According to SevenNet-0 (machine-learned potential), SnGe5 [Imm2] has an E_f of 0.02 eV per atom.
At the GGA-PBEsol level, KTlCu2Br2Cl2 [C2] shows an E_f of -0.89 eV per atom.
At the MACE-MPA-0 (machine-learned potential) level, InGaSe2 [C2/c] shows an E_f of -0.52 eV per atom.
At the r2SCAN+D3(BJ) level, cadmium mercury zinc sulfide (Cd3HgZn2S6) [P3m1] shows an E_f of -0.78 eV per atom.
At the GGA-PBEsol level, Hf2N2O [I4/mmm] shows an E_f of -2.34 eV per atom.
According to BLYP, SrYB2O6 [R-3] has an E_f of -2.95 eV per atom.
At the PET-OMat-S (machine-learned potential) level, NbC (columbium carbide) [Cmcm] shows an E_f of -0.21 eV per atom. As measured, NbC (Fm-3m) has a formation enthalpy of -138.9 kJ/mol (298 K).
At the LDA level, ZnSe (zinc monoselenide) [P6_222] shows an E_f of -0.50 eV per atom. Experiment gives ZnSe (F-43m) a formation enthalpy of -159.1 kJ/mol (298 K).
According to HSE, InGe2SbSe5 [P3m1] (remark: doubtful: it includes the strain energy of another functional's geometry) has an E_f of -0.27 eV per atom.
According to r2SCAN+D3(BJ), MgAlGaSnAs4 [I-4] has an E_f of -0.45 eV per atom.
At the r²SCAN level, RbNiAsF6 [P3] shows an E_f of -2.34 eV per atom.
According to LDA, lutetium yttrium aluminum oxide (Lu2YAlO6) [R-3] has an E_f of -3.65 eV per atom.
At the r²SCAN level, indium gallium aluminum phosphide (InGaAl2P4) [Amm2] shows an E_f of -0.58 eV per atom.
At the HSE level, NaIF2 [P6_3/mmc] shows an E_f of -1.81 eV per atom.
At the r²SCAN level, yttrium scandium indium nitride (YSc2InN4) [P-42m] shows an E_f of -1.35 eV per atom.
According to optB88-vdW, thallium barium platinum oxide (Tl2BaPtO4) [I-4m2] has an E_f of -1.27 eV per atom.